With DFT (r2SCAN), we obtain for Pt<sub>2</sub>CoFe<sub>2</sub> in C2/m, monoclinic a first-neighbor distance r(Fe–Co) of 2.59 Å and a first-neighbor distance r(Fe–Pt) of 2.61 Å.
Calculations on Ga<sub>4</sub>Au<sub>4</sub>Y<sub>3</sub> in Immm, orthorhombic with DFT (r2SCAN) yield a first-neighbor distance r(Au–Ga) of 2.53 Å and a first-neighbor distance r(Y–Au) of 3.12 Å.